r2SCAN run on Mn₂Fe₃Co₂ intermetallic, slab cut parallel to the (110) plane, ~11 Å thick, indexed on the ordered crystal's axes, outermost Co replaced by Pd finished: magnetization M = 2.6 μB/atom
HSE06 run on yttrium neptunium antimonide (YNpSb₂) in #123 finished: magnetization M = 1.0 μB/atom
HSEsol run on manganese platinum oxide (MnPt₃O₈) in #166, ultrathin sheet, 1L (remark: not the ground state) finished: magnetization M = 0.2 μB/atom
PBEsol run on Cu₂Co₈Ni intermetallic in #12 finished: magnetization M = 1.2 μB/atom
r2SCAN run on CoPd intermetallic in #164, (101̄0) facet, d_slab = 6.8 Å finished: magnetization M = 1.1 μB/atom
r2SCAN+rVV10 run on Hf2VS4Se2 in C2/m finished: magnetization M = 0.1 μB/atom
r2SCAN-L run on CrAu₄ intermetallic in #87 finished: magnetization M = 0.8 μB/atom
r2SCAN run on strontium vanadium oxide (SrVO₃) in #11, (010) facet, d_slab = 7.9 Å finished: magnetization M = 0.2 μB/atom
PBEsol run on Ta₃Mo₂Rh intermetallic, slab cut parallel to the (010) plane, t_film ≈ 13 Å, surface ∥ parent {110}_cubic, outermost Mo → Cr finished: magnetization M = 0.2 μB/atom
HSE12s run on manganese palladium phosphide (MnPdP) in #129, (100) facet, d_slab = 3.6 Å finished: magnetization M = 1.3 μB/atom
PBEsol run on gadolinium telluride (GdTe₂) in #129 finished: magnetization M = 2.3 μB/atom
HSE06 run on yttrium manganese silicide (YMn₂Si₂) in #139, (100) facet, d_slab = 7.7 Å finished: magnetization M = 1.4 μB/atom
r2SCAN+rVV10 run on FeSeO₄ in #31 (remark: not the ground state) finished: magnetization M = 0.7 μB/atom
HSE06 run on Hf₂ZrCo₃ intermetallic in #123, (110) facet, d_slab = 6.6 Å finished: magnetization M = 0.3 μB/atom
PBEsol run on NbWMn₄ intermetallic in #164, (101̄0) facet, d_slab = 4.1 Å (remark: doubtful) finished: magnetization M = 0.4 μB/atom
r2SCAN run on FePt4Pd in P4/mmm finished: magnetization M = 0.8 μB/atom